First-principles data

intermetallic Ti3V (Cmcm) by r²SCAN -> root mean square Fermi velocity 2.57 10⁵ m/s, ω_p (E ∥ a) 3.65 eV, b-axis plasma energy ħω_p 2.72 eV, Drude plasma frequency for E ∥ c 2.85 eV